Computed values

We ran r2SCAN+rVV10 on the reaction SnH4(g) → SnH3* + H* (dissociative adsorption) at neighbouring atoms of two dimers in one row (bare Ge and bare Ge) on unpassivated, adsorbate-free Ge(001) surface, 2×1 (2.56 nm² cell) (remark: not checked against measurements) and found that its adsorption energy before reaction (negative if bound) is -0.54 eV and its reaction energy (from the separated reactants to the product) is -1.69 eV.
When the etch step (*Ge)2(*GeH)Si(OH) + HCl(g) → (*Ge)2(*GeH)SiCl + H2O(g) (HCl replacing OH) on OH/H-terminated Si$_{0.5}$Ge$_{0.5}$(100) (OH on Si and H on Ge in each dimer, alternating sides of the row) (at the Si that starts bonded to O at 1.66, Ge at 2.39, Ge at 2.39 and Ge at 2.46 Å, whose 1.66 Å bond breaks, 1.22 nm² cell) is calculated with RPBE//r2SCAN+rVV10 (remark: not checked against measurements; one random arrangement of the alloy), the adsorption energy before reaction (negative if bound) is -0.12 eV, the reaction energy (from the separated reactants to the separated products) is -0.22 eV, the reaction energy (from the separated reactants to the adsorbed products, before desorption) is -0.17 eV and the desorption energy of the gaseous product is -0.05 eV.
When the etch step (*O)3Si(CF3) + H2O(g) → (*O)2Si(CF3)(OH) + *OH (H2O breaking the Si-O back bond) on α-cristobalite SiO$_{2}$(101) at a single-silanol coverage of 4.9 groups/nm² (1.63 nm² cell) is calculated with r2SCAN+rVV10 (remark: not checked against measurements), the adsorption energy before reaction (negative if bound) is -0.60 eV, the reaction energy (from the separated reactants to the product) is -0.09 eV and the reaction energy (from the separated reactants to the product, at the best site found) is -0.21 eV.
When the etch step H2O2(g) → H2O (near the surface, with no covalent bond to it) + O (on the site's own Si and its neighbour Si), with the surface's Si-Si parted (the first reaction of H2O2 near the Si-Si back bond of (*Si)(*SiH)2Si(OH)) on Si(110) with a monolayer of H (one on each outermost Si atom) (1.25 nm² cell) is calculated with HSE06-D3(BJ)//r2SCAN+rVV10 with a ωB97M-V cluster correction (remark: not checked against measurements), the adsorption energy before reaction (negative if bound) is -0.34 eV and the reaction energy (from the separated reactants to the product) is -5.42 eV.
We ran ωB97M-V//r2SCAN+rVV10 with a CCSD(T) cluster correction on the etch step (*N)2(*NH)Si(NH2) + HF(g) → (*N)(*NH)SiF(NH2) + *NH (HF breaking the Si-N back bond (to *N), with a neighbouring group of the surface as the proton's relay) on Si$_{3}$N$_{4}$(0001) (β phase) covered by NH$_{2}$ at 6.0 per nm² and NH at 6.0 per nm² (1.50 nm² cell) (remark: not checked against measurements) and found that its adsorption energy before reaction (negative if bound) is -0.58 eV.
When the etch step CH3Cl(g) → CH3 (on 1 O) + Cl (on 2 Hf) (CH3Cl breaking its C-Cl bond) on bare monoclinic HfO2(001) (1.06 nm² cell) is calculated with ωB97M-V//r2SCAN+rVV10 (remark: not checked against measurements; the surface is metastable, as it has a lower form), the adsorption energy before reaction (negative if bound) is -0.92 eV and the reaction energy (from the separated reactants to the product) is -2.14 eV.
When the etch step (*C)3SiH + NF2(g) → (*C)3Si• + NHF2(g) (NF2• taking H) on H-covered 4H-SiC(0001) with one adatom bound to each topmost Si (0.98 nm² cell) is calculated with r2SCAN+rVV10 (remark: not checked against measurements; on the hexagonally stacked one of this polytype's two terraces), the adsorption energy before reaction (negative if bound) is -0.11 eV, the reaction energy (from the separated reactants to the separated products) is 0.70 eV, the reaction energy (from the separated reactants to the adsorbed products, before desorption) is 0.45 eV and the desorption energy of the gaseous product is 0.25 eV.